DFT results

Q: What does PET-OMAD-S (machine-learned potential) give for orthorhombic Ir₂Ru in #71?
A: The bulk modulus is 364 GPa.

Task: estimate the r²SCAN result for rhombohedral CdHgSeTe in #160 (under biaxial strain of +2% in the (0001) plane).
Answer: strain normal to the (0001) plane -1.668 %

Q: What does SevenNet-0 (machine-learned potential) give for ScNi4Zn in F-43m (remark: without LO-TO splitting)?
A: The highest zone-center phonon is 337 cm-1.

Task: estimate the GGA-PBEsol result for Mn6InGaC2 in Fm-3m (-2% uniaxial strain along [001]).
Answer: density of states within about 0.2 eV of the Fermi level 0.771 states/eV per atom, spin polarisation near the Fermi level -39.32 %, largest spin moment on one atom 1.279 μB, energy relative to the unstrained cell 5.837 meV/atom and uniaxial stress, positive in tension -8.750 GPa

Task: estimate the r²SCAN result for rhombohedral CdIn₂O₆Pb in #148 (remark: doubtful).
Answer: hole mass (harmonic mean over directions) 1.431 m_e

Task: estimate the r²SCAN result for rhombohedral Na₂O₆SeSi in #146 ((112̄0) in-plane biaxial strain of +2.25%, no out-of-plane cell relaxation).
Answer: static dielectric constant 8.1

Q: What does GGA-PBEsol give for monoclinic Cl₂F₄K₂Ti in #12?
A: The volume is 19.2 Å³/atom.

Q: What does DFT-LDA give for tetragonal Cu₄HfMg₂Zr in #123?
A: The density of states within about 0.2 eV of the Fermi level is 0.422 states/eV per atom.

Task: estimate the r²SCAN result for trigonal NaO₉Rb₂Ta₃ in #164 (remark: doubtful).
Answer: hole mass (harmonic mean over directions) 1.501 m_e

Task: estimate the r²SCAN result for tetragonal AlRh₄Ti₅ in #123.
Answer: density of states within about 0.2 eV of the Fermi level 1.077 states/eV per atom

Q: What does GGA-PBEsol give for triclinic Cu₂SSe₅Sn₂Y₂ in #1?
A: The density is 5.956 g/cm³, the mean distance to the nearest neighbour is 2.543 Å, the lattice constant a is 3.949 Å, the lattice constant b is 6.871 Å, the lattice constant c is 10.41 Å and the mean distance from S to its nearest neighbour is 2.304 Å.

Q: What does r2SCAN+D3(BJ) give for monoclinic AsClS in #11 (remark: without LO-TO splitting)?
A: The highest zone-center phonon is 365 cm-1.